DFT results

| Crystal | Space group | System | Method | Remark | Surface formation energy [J m⁻²] |
|---|---|---|---|---|---|
| PdIn<sub>2</sub> | I4/mcm | (100) surface, 13.1-Å-thick slab | BLYP | doubtful: it includes the strain energy of another functional's geometry | 0.40 |
| KScS<sub>2</sub> | R-3m | (11-20) surface, 9.5-Å-thick slab | r2SCAN meta-GGA | - | 0.67 |
| Nb<sub>8</sub>Ir | I4/mmm | (110) surface, 13.7-Å-thick slab | DFT (PBEsol) | - | 2.64 |
| Au<sub>2</sub>Ag<sub>7</sub> | P-62m | (10-10) surface, 13.7-Å-thick slab | HSE06 hybrid DFT | doubtful: it includes the strain energy of another functional's geometry | 0.77 |
| CrRu2 | Pnma | (010) surface, 4.0 Å film | r2SCAN meta-GGA | doubtful | 2.27 |
| Sr<sub>2</sub>Zn<sub>3</sub> | Cmce | (110) surface, 5.0-Å-thick slab | DFT (PBEsol) | - | 0.62 |
| MgCd2O3 | Cc | (010) surface, 10.4 Å film | PET-OMAD-S (machine-learned potential) | - | 1.08 |
| Ni<sub>6</sub>GaAl<sub>5</sub> | Cmmm | (010) surface, 18.3-Å-thick slab | r2SCAN meta-GGA | - | 1.76 |
| Y3Zn2Si4 | C2/m | (010) surface, 8.1 Å film | r2SCAN+D3(BJ) | - | 1.55 |
| strontium selenate | I4<sub>1</sub>/a | (001) surface, 6.1-Å-thick slab | HSE06 hybrid DFT | - | 0.38 |
| Sr2ZnGeN | P21/m | (010) surface, 7.5 Å film | DFT (PBEsol) | - | 0.98 |
| MgHf<sub>2</sub>O<sub>5</sub> | Cmcm | (001) surface, 5.2-Å-thick slab | DFT (PBEsol) | - | 1.90 |
| ZrNbAlC | P-3m1 | (11-20) surface, 8.0-Å-thick slab | MACE-MPA-0 (machine-learned potential) | - | 2.11 |
| La2Pd4InAl | P-3m1 | (10-10) surface, 11.7 Å film | WC | doubtful: it includes the strain energy of another functional's geometry | 1.52 |
| Y<sub>2</sub>ScAg | P4/mmm | (110) surface, 4.9-Å-thick slab | HISS | doubtful: it includes the strain energy of another functional's geometry | 0.86 |
| Mg2SiO4 | Fddd | (010) surface, 11.6 Å film | DFT-LDA | doubtful: it includes the strain energy of another functional's geometry | 1.05 |
| TlPS<sub>3</sub> | Immm | (110) surface, 15.4-Å-thick slab | PET-OMAD-S (machine-learned potential) | - | 0.06 |
| Zr6ZnSb2 | P-62m | (10-10) surface, 19.8 Å film | DFT-LDA | doubtful: it includes the strain energy of another functional's geometry | 1.78 |
| W<sub>3</sub>GeSi<sub>5</sub> | I4mm | (110) surface, 4.6-Å-thick slab | optB88-vdW | doubtful: it includes the strain energy of another functional's geometry | 2.11 |
| YPd<sub>2</sub>ZnGa<sub>2</sub> | P-3m1 | (11-20) surface, 4.3-Å-thick slab | HSE06 hybrid DFT | doubtful: it includes the strain energy of another functional's geometry | 1.21 |
| gadolinium(III) telluride | Pnma | (100) surface, 11.9-Å-thick slab | HISS | doubtful: it includes the strain energy of another functional's geometry | 0.28 |
| Sn<sub>2</sub>Si<sub>5</sub>C | Cm | (010) surface, 7.7-Å-thick slab | HSE06 hybrid DFT | doubtful: it includes the strain energy of another functional's geometry | 1.24 |
| Zr<sub>2</sub>IrP | P2<sub>1</sub>/m | (001) surface, 21.2-Å-thick slab | DFT (PBEsol) | - | 2.00 |
| BaSrSbI | R3m | (11-20) surface, 4.9 Å film | SevenNet-0 (machine-learned potential) | - | 0.36 |